Crystal; Space group; System; Method; Remark; E_form [eV]
Cs4HClBr2; P2/m; neutral Br vacancy (site 2 of 2), 32-atom cell, from the pure elements; DFT-LDA; doubtful: it includes the strain energy of another functional's geometry; 4.54
Rh6PtGa; C2/m; neutral Pt-on-Rh antisite (next to 3 Ga, 1 Pt and 8 Rh), 32-atom cell, from the pure elements; r2SCAN+D3(BJ)-ATM; -; -0.04
orthorhombic SSeZn2; Pmm2; neutral Li interstitial, 24-atom cell, from the pure elements; MACE-MPA-0+D3(BJ) (machine-learned potential); -; -0.31
In3GaAl2As6; Cm; neutral Al-on-As antisite (next to 1 Al and 3 In), 36-atom cell, from the pure elements; DFT-LDA; doubtful: it includes the strain energy of another functional's geometry; 2.57